monoclinic hafnium oxide, La at the Hf position complexed with In at the Hf position by HSE06 hybrid DFT (remark: shallow levels aren't counted) → lowest charge at which the defect is stable -2 e
monoclinic ZrO2 (P21/c), vacancy of O next to a vacancy of Zr by HSE06 hybrid DFT (remark: shallow levels aren't counted) → lowest charge at which the defect is stable -3 e